Q: What does PBEsol on HSE06 geometries give for a W-on-Hf substitution (W<sub>Hf</sub>) in orthorhombic HfO<sub>2</sub> [Pca2<sub>1</sub>] (charge +1, spin 1/2, about C1 symmetry, nucleus: O with 1 W at 1.93 Å and 2 Hf at 2.21 to 2.22 Å, 1.93 Å from the atom with the most spin) (remark: the electron may be partly the host's own)?
A: The ¹⁷O hyperfine coupling (A<sub>xx</sub> + A<sub>yy</sub> + A<sub>zz</sub>)/3 is 1.90 MHz, the electron–nuclear dipolar coupling constant T for ¹⁷O (A∥ = A<sub>iso</sub> + 2T) is -9.16 MHz, the nuclear quadrupole coupling constant of ¹⁷O is 3.67 MHz and the integrated spin magnetization in the atom's Voronoi volume is 0.068 electrons.